compound	symmetry	system	method	remark	E_surf [J m⁻²]	measured
CoAg intermetallic	P3m1, #156	(11-20) surface, film thickness 8.1 Å	EAM (force field)	-	1.26	-
niobium silicide NbSi	P213, #198	(001) surface, film thickness 7.5 Å	DFT (PBEsol)	-	2.13	-
Y2ZnAl intermetallic	P4/mmm, #123	(110) surface, film thickness 5.0 Å	DFT (PBEsol)	-	1.23	-
Ba2Mg2ScBi4	C2/m	(001) surface, 14.4 Å film	HSE06 hybrid DFT	doubtful: it includes the strain energy of another functional's geometry	0.39	-
Hf2ZrC2N	P-3m1	(10-10) surface, 5.6 Å film	DFT (PBEsol)	-	4.02	-
Sc2RuNi intermetallic	P4/mmm, #123	(110) surface, film thickness 9.0 Å	HSE06 hybrid DFT	doubtful: it includes the strain energy of another functional's geometry	1.96	-
Sc3NiZn2 intermetallic	P4/mmm, #123	(101) surface, film thickness 12.3 Å	DFT-LDA	doubtful: it includes the strain energy of another functional's geometry	1.67	-
4H-Ag (10-11)	P63/mmc, #194	film thickness 11.4 Å	EAM (force field)	-	0.68	Ag (Fm-3m): mean surface energy = 1.13 J/m² (solid-vapor interface)
RhCoNiAl3 intermetallic	P4mm, #99	(110) surface, film thickness 6.2 Å	DFT (PBEsol)	-	2.02	-
NaInSi2O6 (001)	C2/c, #15	film thickness 5.1 Å	r2SCAN meta-GGA	-	1.42	-
CaZnO2	Pnma	(001) surface, 10.7 Å film	HISS	doubtful: it includes the strain energy of another functional's geometry	1.29	-
cobalt selenide Co2Se3	R-3c, #167	(0001) surface, film thickness 5.2 Å	HSE06 hybrid DFT	doubtful: it includes the strain energy of another functional's geometry	0.58	-
Nb2IrPdSi2	Pmc21	(010) surface, 14.6 Å film	MACE-MPA-0 (machine-learned potential)	-	2.31	-
La3Pt2Ge4	C2/m	(010) surface, 6.5 Å film	r2SCAN+D3(BJ)-ATM	doubtful: it includes the strain energy of another functional's geometry	1.35	-
barium cadmium oxide BaCdO2	Pnma, #62	(001) surface, film thickness 17.9 Å	HSE06 hybrid DFT	-	0.81	-
Co3Pt4Cu	P4/mmm	(110) surface, 3.8 Å film	HISS	doubtful: it includes the strain energy of another functional's geometry	1.95	-
InNiGe	F-43m	(110) surface, 4.2 Å film	DFT (PBEsol)	-	1.01	-
PdNi3 intermetallic	R-3m, #166	(11-20) surface, film thickness 3.9 Å	LDA+SOC	doubtful: it includes the strain energy of another functional's geometry	2.49	-
GeSe (100)	Imm2, #44	film thickness 11.3 Å	PET-OMat-S (machine-learned potential)	-	0.31	-
NbRh3 intermetallic	Pm-3m, #221	(311) surface, film thickness 7.0 Å	r2SCAN+rVV10	-	3.29	-
Ca3Zn2Ga	P-3m1	(10-10) surface, 13.3 Å film	r2SCAN meta-GGA	doubtful: it includes the strain energy of another functional's geometry	0.90	-
PdNiAuIn2 intermetallic	P3m1, #156	(11-20) surface, film thickness 8.8 Å	BEEF-vdW	doubtful: it includes the strain energy of another functional's geometry	0.76	-
Zr4ZnIn intermetallic	C2/m, #12	(010) surface, film thickness 7.8 Å	r2SCAN meta-GGA	-	1.65	-
Co2Cu2Al intermetallic	I4/mmm, #139	(001) surface, film thickness 14.2 Å	HISS	doubtful: it includes the strain energy of another functional's geometry	0.83	-